formula  space group  system  functional  remark  result
isolated B⁰–Ge⁰ atom pair  -  lowest electronic state found, head-on collision, by centre-of-mass energy  scalar-relativistic Hartree-Fock  not checked against measurements  internuclear separation at closest approach for E = 1000 eV 0.3391 Å; internuclear separation at closest approach for E = 3000 eV 0.2055 Å
m-hafnium oxide  -  (Al(Hf)–H(i)) defect complex, charge +1, spin 1/2, about C1 symmetry, nucleus: O with 3 Hf at 2.13 to 2.20 Å, with the most spin  HSE06  a lower, rearranged state exists  local p-channel spin population (PAW-sphere projection) 0.625 electrons
gaseous SnH3(NMe2)  -  name: (dimethylamido)trihydridotin  binary-encounter-Bethe (BEB) theory on Hartree-Fock orbitals with an ωB97M-V threshold  not checked against measurements  total ionisation cross section σ_ion for 10 eV electrons 0.369 Å²; total ionisation cross section σ_ion for 12 eV electrons 0.741 Å²; total ionisation cross section σ_ion for 15 eV electrons 2.15 Å²; total ionisation cross section σ_ion for 20 eV electrons 5.08 Å²; total ionisation cross section σ_ion for 30 eV electrons 9.29 Å²; total ionisation cross section σ_ion for 50 eV electrons 12.4 Å²
polar Pca2₁ phase of Hf0.5Zr0.5O2 with 3.12 cat.% Ge  -  stress-free, one quasi-random Zr16Hf15GeO64 cell, single domain, axis 1 the long one and 3 along the polarization as counted from fluorite  r2SCAN  not checked against measurements  d33 -1.8 pm/V; d31 -5.2 pm/V; d32 -2.1 pm/V; d15 -4.9 pm/V; d24 8.8 pm/V; effective d33,f of a film clamped by its substrate, along c -3.76 pm/V
δ-Pd2Al3  -  (10-10) top surface, current along [-12-10], single crystal with fully diffuse surfaces  r2SCAN + a Boltzmann size-effect model  not checked against measurements; its bulk resistivity comes from a calculation that missed its lab check  electrical resistivity at T = 295 K for a square cross-section interconnect line with 5 nm width 30.0 μΩ cm; electrical resistivity at T = 295 K for a square cross-section interconnect line with 10 nm width 17.9 μΩ cm; electrical resistivity at T = 295 K for a square cross-section interconnect line with 20 nm width 11.7 μΩ cm
gas-phase reaction In(OMe)3 → InH(OMe)2 + HCHO  -  -  CCSD(T)//PBE0-D3(BJ)  not checked against measurements  single-step barrier height in enthalpy at 298 K 137.9 kJ/mol
lanthanum nickel carbide (LaNiC2)  Amm2, no. 38  r2SCAN structure, axes a < b < c  LAK  -  vF (Fermi-surface average) 3.49 ×10⁵ m/s
bare Mo(110)  -  ordered monolayer of the alkyne C6H10 (R-C≡CH → RCC* + ½ H2, R = butyl), 4.09 molecules per nm², 2 per cell  rev-vdW-DF2  this kind of calculation missed its lab check  film thickness from the topmost atom of the uncoated substrate to the topmost atom of the monolayer, ignoring hydrogen 5.9 Å